DFT results

Crystal  Symmetry  measured  Method  Remark  Formation energy per atom [eV atom⁻¹]
K₂PbSeTe  P2₁/m, no. 11  -  PBEsol  -  -0.80
post-perovskite MgGeO₃  Cmcm, no. 63  MgGeO3 (phase not stated): formation enthalpy -1208.3 kJ/mol (298 K)  LDA  doubtful: it includes the strain energy of another functional's geometry  -2.44
Au₇CdAg₂  C2/m, no. 12  -  vdW-DF  doubtful: it includes the strain energy of another functional's geometry  -0.02
SrAgAuSiTe₃Se  P1, no. 1  -  PET-OMat-S (machine-learned potential)  -  -0.54
In₂AlGaSe₃Te  Pm, no. 6  -  MACE-MPA-0+D3(BJ) (machine-learned potential)  -  -0.49
Nb7Fe6  R-3m  -  MACE-MPA-0 (machine-learned potential)  -  -0.11
CdHgZnS3  P21  -  SevenNet-0 (machine-learned potential)  -  -0.52
HfZrNb₄Al₈  P4/mmm, no. 123  -  r2SCAN  -  -0.44
CaCu₈As₄  I4/m, no. 87  -  optPBE-vdW  doubtful: it includes the strain energy of another functional's geometry  -0.13
Ca₂SiTe₂Se₂  Cmmm, no. 65  -  mBEEF  -  -1.00
In₆Al₂Sb₃P₃As₂  Cm, no. 8  -  PET-OMAD-S+D3(BJ) (machine-learned potential)  -  -0.08
SrAgP  P6₃/mmc, no. 194  -  r2SCAN  -  -0.89